Simulation summary

[r2SCAN+rVV10] Cl₂NbSSe (space group P1̄): hole density of states mass = 4.4 m_e, effective density of valence states at 300 K = 2.3e+20 per cm³, distance to the next valence band = 0.88 eV
[r2SCAN+rVV10] HILi (space group Immm): hole density of states mass = 4.2 m_e, effective density of valence states at 300 K = 2.2e+20 per cm³, distance to the next valence band = 0.25 eV
[r²SCAN] CuH₂O₆Se₂ (space group P2₁/c): hole density of states mass = 17 m_e, effective density of valence states at 300 K = 1.7e+21 per cm³, distance to the next valence band of its spin = 0.00 eV
[r2SCAN+rVV10] C₄H₁₂N₂O₁₀Se₂V₂ (space group P2₁/c): hole density of states mass = 7.2 m_e, effective density of valence states at 300 K = 4.8e+20 per cm³, distance to the next valence band = 0.00 eV
[r2SCAN+rVV10] AlBrCl₄Pb (space group C2/m): hole density of states mass = 3.4 m_e, effective density of valence states at 300 K = 1.6e+20 per cm³, distance to the next valence band = 0.18 eV
[r2SCAN+rVV10] MoO₈P₂ (space group C2/m): hole density of states mass = 12 m_e, effective density of valence states at 300 K = 9.8e+20 per cm³, distance to the next valence band = 0.26 eV
[r2SCAN+rVV10] CdC10N2H8I2 (space group Cmmm): hole density of states mass = 2.4 m_e, effective density of valence states at 300 K = 9.6e+19 per cm³, distance to the next valence band = 0.51 eV
[r2SCAN+rVV10] NbTeS4 (space group P-1): hole density of states mass = 3.6 m_e, effective density of valence states at 300 K = 1.7e+20 per cm³, distance to the next valence band = 0.23 eV